DFT results

Within rev-vdW-DF2, the band of the Si-O stretch of OH bonded to Si (mixed with the motion of the slab's own bonds; the higher in wavenumber of 2 such; one mode per cell) at the reacting site before the step O-HfI3* + H2O → O-HfI2(OH)* + HI (earlier: HfI4 binds at O-H and loses I as HI) on α-cristobalite SiO2(101) slab bearing 4.9 single silanols (≡Si-OH) per square nanometer of surface (cell covering 1.6 square nanometres) (remark: such values missed their lab check in r2SCAN+rVV10) is found to have a harmonic frequency of 960 cm-1.